Simulation summary

With vdW-DF-cx, we obtain for I2La2Sb [P-3m1, #164] a magnetization M of 0.0 μ_B/atom.

Calculations on AsCd [P21/c, #14] with r²SCAN+rVV10 yield a magnetization M of 0.0 μ_B/atom.

Calculations on Al2BaSi2 [Pnma, #62] with r²SCAN+D3 yield a magnetization M of 0.0 μ_B/atom.

With r2SCAN, we obtain for CaHO2V [P4/mmm, #123] a magnetization M of 0.0 μ_B/atom.

Calculations on TaMn6Ir6 [Cmmm] with r2SCAN yield a magnetization M of 0.0 μ_B/atom.

Calculations on K2NiBr6 [Fm-3m] with r²SCAN+rVV10 yield a magnetization M of 0.4 μ_B/atom.

Calculations on Br6Cl14Cs10Cu9 [P-1, #2] with r2SCAN (remark: the magnetic order is undecided) yield a magnetization M of 0.0 μ_B/atom.

Calculations on K4PdSn4 [F-43m, #216] with r2SCAN yield a magnetization M of 0.0 μ_B/atom.

With r²SCAN+rVV10, we obtain for AlCY3 [Pm-3m, #221] a magnetization M of 0.0 μ_B/atom.

Calculations on Al2CaO4 [P2/c, #13] with r2SCAN yield a magnetization M of 0.0 μ_B/atom.

With PBE, we obtain for Bi2PbSe4 [R-3m, #166] a magnetization M of 0.0 μ_B/atom.

With r²SCAN+rVV10, we obtain for CO [P213, #198] a magnetization M of 0.0 μ_B/atom.

Calculations on Ag3F7Mg2 [I4/mmm, #139] with r2SCAN yield a magnetization M of 0.0 μ_B/atom.

Calculations on Li3O4Sb [Cmcm, #63] with r2SCAN yield a magnetization M of 0.0 μ_B/atom.

With r²SCAN+rVV10, we obtain for Au6MgSb [P4/mmm, #123] a magnetization M of 0.0 μ_B/atom.

With HSE06, we obtain for AlC2LiO6 [I-42d, #122] a magnetization M of 0.0 μ_B/atom.

Calculations on F6MoNi [R-3, #148] with r2SCAN yield a magnetization M of 0.0 μ_B/atom.

With HSE06, we obtain for tetragonal AlH4Na a magnetization M of 0.0 μ_B/atom.

Calculations on Gd5Mn2O12 [C2/m, #12] with PBE yield a magnetization M of 1.4 μ_B/atom.

With PBE, we obtain for H3Y2 [R-3m, #166] a magnetization M of 0.0 μ_B/atom.

With r²SCAN+rVV10, we obtain for PdTcBr6 [R3] a magnetization M of 0.1 μ_B/atom.

Calculations on Au4Ca3Cd [Im-3m, #229] with r2SCAN yield a magnetization M of 0.0 μ_B/atom.

Calculations on MnAlSi [P4mm] with PBE yield a magnetization M of 0.0 μ_B/atom.

Calculations on LiCrF6 [R-3] with r²SCAN+U (remark: the magnetic order is undecided) yield a magnetization M of 0.1 μ_B/atom.